First-principles data

Nb10Ge7 (P-31m), (0001) surface; DFT (r2SCAN); work function 3.8 eV
TiNiAu(110) (P4/nmm), spin-restricted; r2SCAN+rVV10; work function 4.7 eV